hydroxylated α-cristobalite SiO2(101) (4.9 single silanols/nm²), reaction O-H* + SiMe3(NMe2) → O-SiMe3* + HNMe2 (SiMe3(NMe2) = (dimethylamino)trimethylsilane), 1.63 nm² cell | HSE06-D3(BJ)//r²SCAN+rVV10 (remark: r2SCAN+rVV10 missed its lab check on barriers) | activation energy from the adsorbed state: 0.63 eV | ΔE‡ relative to the separated reactants: -0.42 eV
otherwise H-covered Si(001)-2×1, strained by +1.5% in its plane, reaction Cl* + H* → HCl(g) (recombinative desorption; both atoms leave one Si atom) with both atoms from the first of two neighbouring top atoms that aren't dimerised (SiH-Cl and SiH-H), 2.44 nm² cell | RPBE//r²SCAN+rVV10 (remark: r2SCAN+rVV10 missed its lab check on barriers) | activation energy: 2.36 eV | activation energy of the reverse reaction starting from the adsorbed products: 0.48 eV